DFT results

formula, case, theory, remark, bond dissociation energy at 0 K [eV]
gas-phase dissociation Zr(OtBu)3 → Zr(OtBu)2 + OtBu, -, ωB97M-V//ωB97X-D3(BJ), not checked against measurements; spin-contaminated, 5.23
gas-phase dissociation SnCl3(OiPr) → SnCl3 + OiPr, -, PBE0-D3(BJ)//ωB97X-D3(BJ), not checked against measurements, 2.96
gas-phase dissociation HfF2(NMe2)2 → HfF(NMe2)2 + F, -, ωB97M-V//ωB97X-D3(BJ), not checked against measurements, 7.01
removal of one fluorine atom from an isolated SO2F molecule to leave SO2, -, CCSD(T)//ωB97X-D3(BJ), not checked against measurements, 1.70
gas-phase dissociation GaMe2(NEt2) → GaMe(NEt2) + CH3, -, B2GP-PLYP-D3(BJ)//ωB97X-D3(BJ), not checked against measurements, 3.23
the gas-phase dissociation FeH2(CO)2 → FeH(CO)2 + H, -, PBE0-D3(BJ)//ωB97X-D3(BJ), not checked against measurements; a ground state's spin is unsure, 2.45
gas-phase dissociation TeCl(OEt) → Te(OEt) + Cl, -, CCSD(T)//ωB97X-D3(BJ), not checked against measurements, 2.74
gas-phase dissociation Al(MeCp)Me → AlMe + MeCp, -, PBE0-D3(BJ)//ωB97X-D3(BJ), not checked against measurements, 2.07
the gas-phase dissociation Hf(O)H2 → Hf(O)H + H, -, PBE0-D3(BJ)//ωB97X-D3(BJ), not checked against measurements, 2.86
gas-phase dissociation α-terpinene → C7H9 (SMILES CC1=CC=[C]CC1) + iPr, "parent molecule: 1-isopropyl-4-methyl-1,3-cyclohexadiene", PBE0-D3(BJ)//ωB97X-D3(BJ), not checked against measurements, 4.08
removal of OH from gaseous GaF(OH) to leave GaF, -, ωB97M-V//ωB97X-D3(BJ), not checked against measurements, 1.80
the gas-phase dissociation Mg(thd)2 → Mg(thd) + thd, "thd: 2,2,6,6-tetramethyl-3,5-heptanedionato", ωB97M-V//ωB97X-D3(BJ), not checked against measurements, 5.61
removal of one bromine atom from an isolated NBr3 molecule to leave NBr2, -, B2GP-PLYP-D3(BJ)//ωB97X-D3(BJ), not checked against measurements, 1.17
removal of H2O from gaseous NbF5(OH2) to leave NbF5, -, ωB97M-V//ωB97X-D3(BJ), not checked against measurements, 0.81
gas-phase dissociation AlCl(NEtMe) → AlCl + NEtMe, -, PBE0-D3(BJ)//ωB97X-D3(BJ), not checked against measurements, 1.90
removal of one bromine atom from an isolated RhOBr molecule to leave RhO, -, PBE0-D3(BJ)//ωB97X-D3(BJ), not checked against measurements, 2.81